compound	symmetry	system	method	remark	result
4H-silicon carbide	-	F interstitial complexed with Mg substituting for Si, 4H polytype, charge 0, Cs symmetry, atom: the defect's Mg, with 1 F, 4 C and 3 Si as neighbours	DFT-r2SCAN	-	Einstein wavenumber ν̃_E in the stiffest direction with the remaining atoms held fixed 519 cm⁻¹; ν̃_E (intermediate-stiffness axis, all other atoms fixed) 468 cm⁻¹; single-atom vibrational frequency in the softest direction with all other atoms frozen 355 cm⁻¹
ordered Hf₀.₅Zr₀.₅O₂	P2₁, #4	Ag substituting for Zr, atomically ordered alloy, each species in equilibrium with its pure elemental phase	rev-vdW-DF2 with HSE06 band edges	not checked against measurements	defect formation energy E^f for a mid-gap Fermi level 10.00 eV; favoured charge state with the Fermi energy at the middle of the band gap -2 e